Calculated properties

- Pt1 Si1 [Pm-3m, No. 221]: GGA-PBE density of states within about 0.2 eV of the Fermi level 0.354 states/eV per atom, mean Fermi velocity 9.174 10⁵ m/s, energy relative to the Pnma structure 455.4 meV/atom
- ZnSe [P63/mmc]: AM05 (remark: doubtful) density of states within about 0.2 eV of the Fermi level 0.054 states/eV per atom
- In2BAs3 [P3m1], on the lattice of Ga2BAs3: GGA-PBE density of states within about 0.2 eV of the Fermi level 0.081 states/eV per atom
- Ga2 Ge1 Te4, isolated sheet: GGA-PBE density of states within about 0.2 eV of the Fermi level 0.224 states/eV per atom
- Te [Pm-3m]: PBEsol+SOC density of states within about 0.2 eV of the Fermi level 0.577 states/eV per atom, mean Fermi velocity 14.18 10⁵ m/s
- Ni1 Te2 Zr6 [P-62m, No. 189]: optB88-vdW density of states within about 0.2 eV of the Fermi level 0.587 states/eV per atom
- W6Mo [Fmmm]: GGA-PBEsol density of states within about 0.2 eV of the Fermi level 0.467 states/eV per atom
- N2 Nb1 Ta1 [P-3m1, No. 164]: GGA-PBEsol density of states within about 0.2 eV of the Fermi level 0.210 states/eV per atom
- ZrWC2 [R-3m]: r²SCAN density of states within about 0.2 eV of the Fermi level 0.272 states/eV per atom, mean Fermi velocity 6.176 10⁵ m/s
- Ni3 Sb1 [P6$_3$/mmc, No. 194], (0001) biaxial strain, ε = +1%: PBEsol+SOC density of states within about 0.2 eV of the Fermi level 0.813 states/eV per atom
- Cl1 N1 Ni2 [P-4m2, No. 115]: LDA density of states within about 0.2 eV of the Fermi level 0.588 states/eV per atom, mean Fermi velocity 1.458 10⁵ m/s
- Nb1 Te4 W1, isolated sheet, isotropic in-plane strain of +2%: GGA-PBE density of states within about 0.2 eV of the Fermi level 0.650 states/eV per atom